{"formula": "Sr₂CaIn₂As₄", "sg": "C2/m, No. 12", "xc": "HSE06", "mean separation ⟨d⟩ between strontium and its 5 closest neighbors [Å]": 3.138, "mean separation ⟨d⟩ between calcium and its 5 closest neighbors [Å]": 3.087}
{"formula": "Sr3WO6", "sg": "C2/m", "xc": "r2SCAN", "mean separation ⟨d⟩ between strontium and its 5 closest neighbors [Å]": 2.508}
{"formula": "Sr₃In₂As₄", "sg": "C2/m, No. 12", "xc": "HSE06", "mean separation ⟨d⟩ between strontium and its 5 closest neighbors [Å]": 3.165}
{"formula": "SrCaTi2O6", "sg": "Imm2", "xc": "r2SCAN", "mean separation ⟨d⟩ between strontium and its 5 closest neighbors [Å]": 2.579}